{"formula": "acac adsorbed on Ir(111)", "case": "acac: acetylacetonate", "xc": "RPBE//rev-vdW-DF2", "remark": "the same calculation in rev-vdW-DF2 missed its lab check", "ΔE_form with CH4, H2O and H2 gases as the energy reference [eV]": 6.63}
{"formula": "SiCl adsorbed on the O-precovered (12.1 nm⁻²), Si-terminated (112) surface of tetragonal MoSi2", "case": "surface cell area 1.24 nm²", "xc": "rev-vdW-DF2", "remark": "this method missed its lab check on clean surfaces; the surface itself rearranges; the layer rearranges into a lower form than its reference; may include a further rebuilding of the surface", "ΔE_form with SiH4, HCl and H2 gases as the energy reference [eV]": -0.32, "weakening of adsorption relative to the clean surface (positive if weaker) [eV]": 0.78}
{"formula": "Zn(hfac) adsorbed on Ru(0001)", "case": "hfac: hexafluoroacetylacetonate", "xc": "optB88-vdW//rev-vdW-DF2", "remark": "the same calculation in rev-vdW-DF2 missed its lab check; some starts fell apart, so it may be short-lived", "formation energy relative to Zn(s), H2O(g), CH4(g), HF(g) and H2(g) [eV]": 6.93}
{"formula": "Mo(CO)2* on N-precovered Mo(110), 10.7 N nm⁻²", "case": "surface cell area 1.12 nm²", "xc": "r2SCAN+rVV10//rev-vdW-DF2", "remark": "the same calculation in rev-vdW-DF2 missed its lab check on clean surfaces; the surface itself rearranges; the layer has a lower arrangement that the search missed", "ΔEf [Mo(s), CH4(g), H2O(g), H2(g) reference] [eV]": 3.76, "weakening of adsorption relative to the clean surface (positive if weaker) [eV]": 1.49}
{"formula": "CH2N(CH2)CHC adsorbed on Ni-terminated δ-Ni2Si(100) (axes b < a < c)", "xc": "optB88-vdW//rev-vdW-DF2", "remark": "the same calculation in rev-vdW-DF2 missed its lab check", "ΔE_form with CH4, NH3 and H2 gases as the energy reference [eV]": 5.48}
{"formula": "adsorbed CH2CCHCCH2 on the Si-terminated (011) facet of PtSi (axes chosen so that b < a < c)", "xc": "r2SCAN+rVV10//rev-vdW-DF2", "remark": "the same calculation in rev-vdW-DF2 missed its lab check", "formation energy referenced to gas-phase CH4 and H2 [eV]": 6.01}
{"formula": "O2 interstitial in amorphous InGaZnO4", "case": "at a site next to a void, relaxing in charge state 0 to triplet O2 with one O not bonded to any metal and the other bonded to Zn at 2.46 Å, Fermi level at the CBM, relative to O2 gas", "xc": "DD-PBE0", "remark": "a learned potential made the glass; not checked against measurements, and a related check on crystals missed; without dispersion; one site in one model", "defect formation energy, q = 0 [eV]": 1.29, "defect formation energy, q = -1 [eV]": -0.40, "defect formation energy, q = -2 [eV]": -1.07}
{"formula": "Al(C2H5)3I adsorbed on θ-CuAl2(001) with Al termination", "xc": "optB88-vdW//rev-vdW-DF2", "remark": "the same calculation in rev-vdW-DF2 missed its lab check", "ΔEf [Al(s), CH4(g), HI(g), H2(g) reference] [eV]": 1.21}
{"formula": "CH3CH2CH adsorbed on N/Ti-terminated TiN(100)", "xc": "rev-vdW-DF2", "remark": "this method missed its lab check", "formation energy referenced to gas-phase CH4 and H2 [eV]": 2.89}
{"formula": "water interstitial (H2O or 2 OH) in amorphous In-Ga-Zn oxide of atomic ratio In:Ga:Zn = 2:1:3", "case": "at a site beside a void where it rests at charge 0 as two hydroxyls, with O bonded to Zn at 2.03 Å, Zn at 2.23 Å, In at 2.27 Å, and O bonded to Ga at 1.89 Å, Zn at 1.99 Å, Zn at 2.20 Å, Fermi level at the conduction band minimum, against water vapour", "xc": "r2SCAN", "remark": "a learned potential made the glass; not checked against measurements, and a related check on crystals missed; without dispersion; one site in one model; includes a lasting rearrangement of the glass", "defect formation energy, q = 0 [eV]": -1.43}
{"formula": "CHNH on Si-terminated tetragonal WSi2(112)", "xc": "r2SCAN+rVV10//rev-vdW-DF2", "remark": "the same calculation in rev-vdW-DF2 missed its lab check", "ΔE_form with CH4, NH3 and H2 gases as the energy reference [eV]": 1.50}
{"formula": "Al/Rh-terminated RhAl(110) with adsorbed AlCl4", "xc": "optB88-vdW//rev-vdW-DF2", "remark": "the same calculation in rev-vdW-DF2 missed its lab check; some starts fell apart, so it may be short-lived", "ΔEf (vs. Al(s), HCl(g), H2(g)) [eV]": -6.19}
{"formula": "CH3CH2O on CO/Rh(111) at a precoverage of 9.9 CO/nm²", "case": "surface cell area 1.01 nm²", "xc": "rev-vdW-DF2", "remark": "this method missed its lab check on clean surfaces", "ΔE_form with CH4, H2O and H2 gases as the energy reference [eV]": 1.71, "weakening of adsorption relative to the clean surface (positive if weaker) [eV]": 0.51}
{"formula": "adsorbed CH3CH2CHC on Sc–Si-terminated ScSi(010) (lattice constants ordered c < a < b)", "xc": "optB88-vdW//rev-vdW-DF2", "remark": "the same calculation in rev-vdW-DF2 missed its lab check; the program warned about an electronic state", "formation energy referenced to gas-phase CH4 and H2 [eV]": 3.33}
{"formula": "N2_i molecule in a-In-Ga-Zn-O at an In:Ga:Zn atomic ratio of 1:1:2", "case": "adjacent to a void, where the charge 0 state is an N2 molecule with no metal bound to either N, Fermi energy at the conduction band edge, relative to gaseous N2", "xc": "HSE06", "remark": "a learned potential made the glass; not checked against measurements; without dispersion; one site in one model; includes a lasting rearrangement of the glass", "defect formation energy, q = 0 [eV]": 1.40}
{"formula": "SiCl adsorbed on the Si-terminated CoSi2(111) surface", "xc": "rev-vdW-DF2", "remark": "this method missed its lab check", "ΔE_form with SiH4, HCl and H2 gases as the energy reference [eV]": -1.47}